Calculated properties

With GGA-PBEsol, we obtain for zinc zirconate [Pnma] an effective mass of electrons of 0.42 m_0.